At the r2SCAN meta-GGA level, a neutral Zn vacancy in SrZn4Si3 (P4/mmm) (32-atom cell) shows an average outward displacement of the defect's nearest neighbors of -0.032 Å and a maximum host-atom displacement of 0.085 Å.
At the r2SCAN meta-GGA level, a neutral vacancy on the In sublattice (site 1 of 2) in InAl2Sb3 (Pm) (cell size N_atoms = 24) shows an average outward displacement of the defect's nearest neighbors of -0.155 Å and a maximum host-atom displacement of 0.408 Å.